DFT results

HSE predicts that Sc2AsBi [P63/mmc] (1.5 GPa) has a computed band gap of 0.00 eV. r²SCAN gives Ga2O3 (gallium sesquioxide) [P63/mmc] a lowest optical phonon at the zone centre (negative if imaginary) of 94.77 cm⁻¹, a mean lattice thermal conductivity at 300 K of 6.403 W/(m K), a lattice thermal conductivity across the c axis at 300 K of 6.270 W/(m K), a lattice thermal conductivity along the c axis at 300 K of 6.668 W/(m K) and a mean lattice thermal conductivity at 300 K with a single isotope of each element of 6.431 W/(m K). In the lab, Ga2O3 (β, C2/m) shows a thermal conductivity of 21 W/(m K). AM05 predicts that Y2Sc2Si2N [I4/mmm] has a density of states within about 0.2 eV of the Fermi level of 0.787 states/eV per atom. GGA-PBEsol gives ZrNbAlC [P-6m2] a resistivity at 300 K of 37.3 μΩ cm. HSE predicts that Be2Pb2BiSb3 [C2] has a computed band gap of 0.00 eV. TM predicts that ScAgCd2 [Fm-3m] ((111) in-plane biaxial strain of +1.6%, no out-of-plane cell relaxation) has a computed band gap of 0.00 eV. SOGGA gives Ti3Zn2Si [P4/mmm] a formation energy of -0.38 eV/atom. HSE12s predicts that InSi2 [R-3m] (same cell size and shape as InGa2) has a density of states within about 0.2 eV of the Fermi level of 0.383 states/eV per atom and a mean Fermi velocity of 8.698 10⁵ m/s.